We ran r2SCAN on tetragonal Zr$_4$MnCu intermetallic (No. 124) and found that its formation enthalpy is -0.05 eV/atom.

When Cs3AlTe3 (P21/c) is calculated with r²SCAN+rVV10 shifted to the HSE06 gap, the zero-frequency electronic refractive index is 2.12, the optical permittivity ε$_{opt}$ is 4.50, the refractive index at 589 nm is 2.25, the birefringence Δn at long wavelengths is 0.048, the birefringence at a wavelength of 589 nm is 0.061 and the Abbe number is 12.